Computed values

Crystal	Space group	Method	Average electron effective mass [m_0]
BaTa2V2O11	R-3m	DFT (r2SCAN)	1.20
Rb3CrF6	Fm-3m	r2SCAN+U	4.90
Lu2Si2O7 (lutetium pyrosilicate)	C2/m	DFT (r2SCAN)	0.49
Cs2NaAsS4	C2/m	r2SCAN+rVV10	1.10
C7H10N2O2	P-1	r2SCAN+rVV10	6.00
K3NaBe2F8	P-3m1	DFT (r2SCAN)	0.58
Rb2CaPaS4	P2/m	r2SCAN+rVV10	2.20
rhombohedral CoZrF6	R-3	r2SCAN+U	34.00
HoInSnCl6	P312	r2SCAN+rVV10	1.60
C10H12AgN7O3	P-1	r2SCAN+rVV10	48.00
Na3Pr2NdSe6	C2/m	r2SCAN+rVV10	0.49
BiKrF7	P21/c	r2SCAN+rVV10	3.40
C8H10FNO4	C2	r2SCAN+rVV10	4.00
SnS2 (tin disulfide)	R-3m	r2SCAN+rVV10	0.41
SrYAlSe4	P21/m	r2SCAN+rVV10	0.51
Cs2MnSnS4	Fddd	r2SCAN+rVV10	0.49
La2MoSiO8	P21/c	DFT (r2SCAN)	19.00
AgV(SO4)2	C2/m	r2SCAN+U	3.40
K3Hg2Cl2F5	I4/mmm	DFT (r2SCAN)	0.53
K2AuPuO6	I4/mmm	DFT (r2SCAN)	4.30
Rb2MgSe2	Ibam	r2SCAN+rVV10	0.28
CsAg(SeO4)2	C2/m	DFT (r2SCAN)	2.60
Rb2RhNp3O12	P-1	DFT (r2SCAN)	3.20
Cs2ZrBi2	Ibam	r2SCAN+rVV10	3.00
InCrBr3	P21/c	r2SCAN+U+rVV10	2.30
Cs3CaCd2F9	P-3m1	DFT (r2SCAN)	0.53
Ba2Lu2O5	Ima2	DFT (r2SCAN)	0.56
BaYPuO6	P-31c	DFT (r2SCAN)	20.00
C4H8Cd3N6O10S2	P21/c	r2SCAN+rVV10	0.63
Tl3Er2ScTe6	C2/m	r2SCAN+rVV10	0.72
Ca2VWO6	I4/m	r2SCAN+U	4.20
La4CoO8	C2/c	r2SCAN+U	3.00